Q: What does LDA give for P substituting for O (site 2 of 2) in K3YB2O6 in Pnnm (1 in 24) (remark: doubtful: it includes the strain energy of another functional's geometry)?
A: The substitution energy is 7.10 eV.

Q: What does r²SCAN+rVV10+SOC give for Pb substituting for Ag (6-fold site) in Bi2Ag2Ba in P-1 (substitution level 1/12) (remark: doubtful: it includes the strain energy of another functional's geometry)?
A: The substitution energy is 0.52 eV.

Q: What does MACE-MPA-0 (machine-learned potential) give for Zn substituting for Cu in CuZrGeAs in P4/nmm (substitution level 1/8)?
A: The substitution energy is 0.31 eV.

Q: What does r2SCAN give for Os substituting for Ru in B20 RuGe in P213 (1 in 16)?
A: The substitution energy is 0.70 eV.

Q: What does LDA give for S substituting for B (next to 2 B) in W3RhB3 in Cmcm (1 in 18) (remark: doubtful: it includes the strain energy of another functional's geometry)?
A: The substitution energy is 3.45 eV.

Q: What does PBEsol give for Cr substituting for Mn in orthorhombic Al6Mn (substitution level 1/4)?
A: The substitution energy is 0.74 eV.

Task: estimate the r²SCAN+SOC result for Y substituting for Hf in Nb2HfC2 in C2/m (substitution level 1/7) (remark: doubtful: it includes the strain energy of another functional's geometry).
Answer: substitution energy 1.00 eV

Q: What does r²SCAN+SOC give for Sb substituting for Ge (next to 4 Ir and 2 Pt) in PtIr3Ge4 in Pm (substitution level 1/16) (remark: doubtful: it includes the strain energy of another functional's geometry)?
A: The substitution energy is 0.35 eV.

Task: estimate the PBEsol result for Zr substituting for Sc (next to 3 La and 9 Sc) in Sc3La2 in R-3m (substitution level 1/21).
Answer: substitution energy 0.11 eV

Task: estimate the r2SCAN result for Zn substituting for Sc in AlB2-type scandium diboride in P6/mmm (substitution level 1/8).
Answer: substitution energy 3.65 eV

Task: estimate the HSE06 result for Ag substituting for Ir in In6Ir in P4/mmm (substitution level 1/4) (remark: doubtful).
Answer: substitution energy 0.93 eV

Task: estimate the PBEsol result for Ga substituting for Al in V2Ir3Al in P4/mmm (1 in 4).
Answer: substitution energy 0.88 eV

Task: estimate the HSE06 result for Ta substituting for Au in CuAu3 in Pm-3m (substitution level 1/24).
Answer: substitution energy 0.85 eV

Task: estimate the SCAN+rVV10 result for I substituting for Cl in K3YCl6 in R-3 (1 in 18) (remark: doubtful: it includes the strain energy of another functional's geometry).
Answer: substitution energy 1.05 eV

Task: estimate the r2SCAN result for S substituting for O in Zr6NO in R32 (1 in 4) (remark: doubtful: a label or description may not fit the structure that was computed).
Answer: substitution energy 2.69 eV

Task: estimate the PBEsol result for Ta substituting for Ti in PtFeTi2 in P4/mmm (substitution level 1/16).
Answer: substitution energy 0.64 eV